First-principles data

[r2SCAN meta-GGA] HfMoTe2S2 in P3m1: theoretical energy band gap = 0.00 eV
[HSE06 hybrid DFT] HgZnSe2 in Pna21, orthorhombic: theoretical energy band gap = 1.01 eV
[an optimally tuned hybrid with spin-orbit coupling] ZnIn3AsSe4 in P1, triclinic: theoretical energy band gap = 1.86 eV
[HSE06 hybrid DFT] LuHfPt2SnBi in P-4m2, tetragonal: theoretical energy band gap = 0.73 eV
[DD-r2SCANH with spin-orbit coupling] NaAgI2 in P4/mmm, tetragonal: theoretical energy band gap = 2.48 eV
[HSE06 hybrid DFT] Sr3W2O3N4 in Fmm2, orthorhombic: theoretical energy band gap = 1.74 eV
[HSE06 hybrid DFT] La3InSiTe7 in P63, hexagonal: theoretical energy band gap = 0.68 eV
[HSE06 hybrid DFT] Tl4In8Sn3Te19 in C2, monoclinic: theoretical energy band gap = 1.01 eV
[r2SCAN meta-GGA] In3Ir4Sb3Te6 in R3: theoretical energy band gap = 0.31 eV
[HSE06 hybrid DFT] Pr3HfAs2F7 in P-3m1 (remark: 4f levels left out): theoretical energy band gap = 0.61 eV
[r2SCAN+U] TaVO4 in P-421m, tetragonal: theoretical energy band gap = 1.31 eV
[r2SCAN meta-GGA] CdSc8Hf3Zr4N16 in R3m: theoretical energy band gap = 0.00 eV
[HSE06 hybrid DFT] ZnZrO3 in R-3c: theoretical energy band gap = 5.38 eV
[HSE06 hybrid DFT] Cu2Be13Te14 in R3m, rhombohedral: theoretical energy band gap = 1.03 eV
[r2SCAN meta-GGA] CaNb2CN2 in P63/mmc: theoretical energy band gap = 0.00 eV
[DD-RSH-CAM with spin-orbit coupling] BaSrSi in Pnma, orthorhombic: theoretical energy band gap = 0.21 eV